Computed values

Formula & Symmetry & Theory & Formation enthalpy [eV atom⁻¹] & experiment \\
\hline
tetragonal H7 Mg2 Tc1 & I4/mmm, tetragonal & r²SCAN & 0.07 & - \\
orthorhombic Hf2 Mg1 O5 & Imm2, orthorhombic & HSE & -3.31 & - \\
triclinic Mo1 Na1 S2 & P-1, triclinic & r²SCAN & -1.06 & - \\
Pd2AuIn4Ga2 & C2/m & r²SCAN & -0.38 & - \\
tetragonal Cs2 Mg1 Mn2 Te4 & P4$_{2}$/nnm, tetragonal & r2SCAN+rVV10 & -1.01 & - \\
tetragonal Al2 Mg1 N4 Zr1 & I-4, tetragonal & r²SCAN & -1.46 & - \\
LiNi2Cl6 & Fdd2 & GGA-PBE & -0.84 & - \\
monoclinic Au1 Cs5 Sn4 & Cm, monoclinic & r²SCAN & -0.37 & - \\
monoclinic Co1 Fe3 Li4 O8 & C2, monoclinic & r2SCAN+U & -1.83 & - \\
orthorhombic B3 Co2 Mn1 & Pnma, orthorhombic & r²SCAN & -0.30 & - \\
trigonal Hg1 O3 Ta1 & P-31m, trigonal & r2SCAN+rVV10 & -2.24 & - \\
cubic Cu2 Mg1 O4 & Fd-3m, cubic & r²SCAN & -1.27 & - \\
CuCr2B2O10 & C2 & GGA-PBE & -1.75 & - \\
tetragonal Cu1 H2 Zr2 & I4/mmm, tetragonal & r²SCAN & -0.40 & - \\
Ba2FeVO5 & I4mm & r2SCAN+U & -2.48 & - \\
tetragonal Ho2 Pd2 Sb1 Te1 & P-4m2, tetragonal & r²SCAN & -1.14 & - \\
trigonal Be1 N2 Zr1 & P3m1, trigonal & r²SCAN & -1.37 & - \\
orthorhombic Ag6 F10 Mg3 & Cmmm, orthorhombic & r²SCAN & -2.25 & - \\
monoclinic Fe3 S4 V1 & Cc, monoclinic & r2SCAN+rVV10 & -0.70 & - \\
trigonal As2 Mn1 Zn2 & P-3m1, trigonal & r²SCAN & -0.25 & - \\
trigonal Ba1 H1 In1 Pb1 & P3m1, trigonal & r²SCAN & -0.55 & - \\
rhombohedral Pd2 Te3 Tl1 & R-3m, rhombohedral & r²SCAN & -0.40 & - \\
stannite-type copper manganese tin selenide & - & r2SCAN+rVV10 & -0.47 & - \\
orthorhombic Fe2 Ga5 Ge1 & Pnnm, orthorhombic & r²SCAN & -0.04 & - \\
monoclinic N3 Ta4 V2 & C2/m, monoclinic & GGA-PBEsol & -1.04 & - \\
tetragonal Be1 Na2 O12 Si5 & I-4, tetragonal & r²SCAN & -2.89 & - \\
SrSnP2Se6 & P21 & r²SCAN & -0.71 & - \\
hexagonal Eu1 Li1 P1 & P6$_{3}$/mmc, hexagonal & r²SCAN & -1.17 & - \\
monoclinic Cs2 S3 Te1 Zn3 & Cc, monoclinic & r2SCAN+rVV10 & -1.08 & - \\
cubic Li1 Pb1 Rh1 Th1 & F-43m, cubic & r²SCAN & -0.61 & - \\
orthorhombic lithium metaborate & Pmc2$_{1}$, orthorhombic & GGA-PBE & -2.31 & LiBO2 (P21/c): formation enthalpy = -1032.2 kJ/mol (298.15 K) \\
tetragonal Ag2 Li2 O3 & I-4m2, tetragonal & r²SCAN & -0.88 & - \\